Computed values

DFT-r2SCAN run on Hf4ZnGa (P4/mcc), Si_Ga center, substitution level 1/4 finished: density of states within about 0.4 eV of the Fermi energy = 0.969 states/eV per atom
DFT-r2SCAN run on Ti5In11 (P4mm) finished: density of states within about 0.4 eV of the Fermi energy = 0.502 states/eV per atom
DFT-r2SCAN run on HfPd2Cu (P4/mmm), neutral Cu vacancy, 32-atom cell finished: density of states within about 0.4 eV of the Fermi energy = 0.310 states/eV per atom
HSE06+D3(BJ) run on Ta2MoVS8 (Pmm2), neutral H_i center, calculated in a cell of 24 atoms finished: density of states within about 0.4 eV of the Fermi energy = 0.208 states/eV per atom, spin polarization around the Fermi energy = -26.07 %, net μ_spin per cell = 3.619 Bohr magnetons, maximum local spin moment = 1.212 Bohr magnetons
DFT-HSE06 run on Mg2CuPt11Ga2 (Cm), distant dopant pair finished: density of states within about 0.4 eV of the Fermi energy = 0.483 states/eV per atom
DFT-HSE06 run on ZrHg (P4/mmm), Ti_Zr center, substitution level 1/16 (remark: doubtful) finished: density of states within about 0.4 eV of the Fermi energy = 0.599 states/eV per atom, spin polarization around the Fermi energy = -3.33 %, net μ_spin per cell = 4.144 Bohr magnetons
DFT-PBEsol run on ZrTiCSe (P6_3mc), neutral Ti_Zr center, calculated in a cell of 32 atoms finished: density of states within about 0.4 eV of the Fermi energy = 0.286 states/eV per atom
optPBE-vdW run on Co7CuAg2 (Amm2) finished: density of states within about 0.4 eV of the Fermi energy = 1.022 states/eV per atom, spin polarization around the Fermi energy = -65.05 %, maximum local spin moment = 1.706 Bohr magnetons
r2SCAN+rVV10+SOC run on MgIrZn2 (I4/mmm), Pt_Ir center, substitution level 1/9 finished: density of states within about 0.4 eV of the Fermi energy = 0.332 states/eV per atom
N12 run on InGa4Bi (F-43m) finished: density of states within about 0.4 eV of the Fermi energy = 0.467 states/eV per atom
DFT-HSE06 run on BaLaAl2Ge2 (P-3m1), Ga_Al center, substitution level 1/8 finished: density of states within about 0.4 eV of the Fermi energy = 0.353 states/eV per atom
rVV10 run on Ta2NbRu4Co5 (Pm), neutral V_Co center (next to 4 Co, 2 Nb, 4 Ru and 2 Ta), calculated in a cell of 24 atoms finished: density of states within about 0.4 eV of the Fermi energy = 1.139 states/eV per atom
rVV10 run on NbW3S4Te4 (Pm), Se substituting for S (site 2 of 4), 1 in 8 finished: density of states within about 0.4 eV of the Fermi energy = 0.427 states/eV per atom
DFT-PBEsol run on Zr2PdSb3 (P-4m2), neutral Zr_Sb center (5-fold site), calculated in a cell of 24 atoms finished: density of states within about 0.4 eV of the Fermi energy = 0.645 states/eV per atom
GAM run on monoclinic Sr2CoWO6, neutral W_Co center, calculated in a cell of 40 atoms finished: density of states within about 0.4 eV of the Fermi energy = 0.308 states/eV per atom, spin polarization around the Fermi energy = -40.75 %, net μ_spin per cell = 9.053 Bohr magnetons, maximum local spin moment = 2.455 Bohr magnetons
PBEsol+D3(BJ) run on orthorhombic CuGeO3 finished: density of states within about 0.4 eV of the Fermi energy = 0.208 states/eV per atom, spin polarization around the Fermi energy = -41.73 %, maximum local spin moment = 0.600 Bohr magnetons
DFT-r2SCAN run on VNiSi (P3m1), Al_Si center (next to 4 Ni and 6 V), substitution level 1/12 finished: density of states within about 0.4 eV of the Fermi energy = 0.557 states/eV per atom, spin polarization around the Fermi energy = 0.63 %, net μ_spin per cell = 7.685 Bohr magnetons, maximum local spin moment = 1.068 Bohr magnetons
rMS-RPBEl run on ScZn2 (P-62m), W_Sc center, substitution level 1/9 finished: density of states within about 0.4 eV of the Fermi energy = 0.479 states/eV per atom
OFR2 run on Au7Bi (Fm-3m), Sn substituting for Bi, 1 in 4 finished: density of states within about 0.4 eV of the Fermi energy = 0.338 states/eV per atom
DFT-HSE06 run on Ba2IrO4 (I4/mmm), Te_Ir center, substitution level 1/5 finished: density of states within about 0.4 eV of the Fermi energy = 0.197 states/eV per atom
DFT-r2SCAN run on Zr2AgIn (I4/mmm), neutral In vacancy, 32-atom cell finished: density of states within about 0.4 eV of the Fermi energy = 0.955 states/eV per atom
DFT-PBEsol run on Ti3C2Si MAX phase, Zr_Ti center (3-fold site), substitution level 1/24 finished: density of states within about 0.4 eV of the Fermi energy = 0.300 states/eV per atom
DFT-HSE06 run on ScPdAuCu (I-4m2) finished: density of states within about 0.4 eV of the Fermi energy = 0.315 states/eV per atom
DFT-HSE06 run on BaY2S3 (P-3m1), Br_S center (next to 3 Ba and 3 Y), x_Br = 8.33% finished: density of states within about 0.4 eV of the Fermi energy = 0.323 states/eV per atom